DFT results

Calculations on a neutral missing Se atom (v_Se) (next to 1 Cu and 3 Ti) in tetragonal Cu1 In1 Se8 Ti4 (space group I-4m2) (28-atom cell, from the pure elements) with r²SCAN yield a defect formation energy of 3.42 eV. With GGA-PBEsol, we obtain for the (100) surface of Zr2TaSi2 (space group P4/mbm) (13.7 Å film) a surface energy of 2.81 J/m2. With GGA-PBEsol, we obtain for monoclinic Hf2 N4 Nb1 V1 (space group Cm) an electronic DOS in a window of about ±0.2 eV centered on the Fermi energy of 0.269 states/eV per atom, a VRH shear modulus G of 158.7 GPa, a modulus of elasticity (Hill average) of 398.4 GPa, a Voigt-Reuss-Hill Poisson ratio ν_VRH of 0.255, an aggregate compressional wave velocity V_P of 6.666 km/s and a polycrystalline transverse sound velocity of 3.822 km/s. Calculations on the (11-20) surface of Zr4SnC2Se (space group P-6m2) (5.1 Å film) with HSE03 yield an electronic DOS in a window of about ±0.2 eV centered on the Fermi energy of 0.457 states/eV per atom. With r2SCAN+D3(BJ), we obtain for trigonal Se6 Sn2 V1 (space group P-31m) (remark: doubtful: the cells may differ in a second way, such as a distortion that only some of them made, so their differences needn't come from the stated change) an electronic DOS in a window of about ±0.2 eV centered on the Fermi energy of 0.386 states/eV per atom. Calculations on tetragonal Ag1 Au2 Zn1 (space group P4/mmm) with GGA-PBEsol yield a lowest zone-centre optic mode frequency (negative when imaginary) of 66.72 cm-1. With GGA-PBEsol, we obtain for a Zn atom occupying an Au lattice site (Zn_Au) in orthorhombic Au1 Hf1 In1 (space group Cmcm) (1 in 10) an electronic DOS in a window of about ±0.4 eV centered on the Fermi energy of 0.384 states/eV per atom. With r²SCAN, we obtain for a neutral Y interstitial in Y3Au2Ga (space group P4/mmm) (24-atom cell) a largest displacement of a host atom of 1.406 angstrom. Calculations on NbRhAu (space group I4mm) with OFR2 yield an electronic DOS in a window of about ±0.4 eV centered on the Fermi energy of 0.603 states/eV per atom. Calculations on Hf2CSe (space group R3m) with GGA-PBEsol yield an elastic stiffness c33 of 335.5 GPa, an elastic stiffness c44 of 145.4 GPa, a Voigt-Reuss-Hill Poisson ratio ν_VRH of 0.208, an aggregate compressional wave velocity V_P of 5.337 km/s, a polycrystalline transverse sound velocity of 3.242 km/s and a Debye temperature (elastic) of 428.5 K. With r2SCAN+rVV10, we obtain for rhombohedral Ge1 In1 Sb1 Te4 (space group R3m) (remark: doubtful: the gap is so narrow that the bands may be inverted) a conduction-band effective mass of 0.17 mₑ. Calculations on Mg8S6TeSe (space group I-42m) with AM05 yield a calculated band-gap energy of 2.29 eV. Calculations on the (1 1 0) surface of cubic K1 Na2 P1 (space group Fm-3m) (7.6 Å film) with HSE06 yield a calculated band-gap energy of 0.64 eV. Calculations on the (10-10) surface of hexagonal Ba1 O3 Pd1 (space group P6₃mc) (19.6 Å film) with LDA (remark: doubtful: it includes the strain energy of another functional's geometry) yield a surface energy of 0.74 J/m2. Calculations on a neutral C vacancy (next to 6 Zr) in Hf3Zr3C2N4 (space group P3m1) (36-atom cell, from the pure elements) with GGA-PBEsol yield a defect formation energy of 1.48 eV. Calculations on a neutral native In interstitial (Inᵢ) in tetragonal Bi1 In2 Pd8 (space group P4/mmm) (33-atom cell) with HSE06 yield an electronic DOS in a window of about ±0.4 eV centered on the Fermi energy of 0.226 states/eV per atom.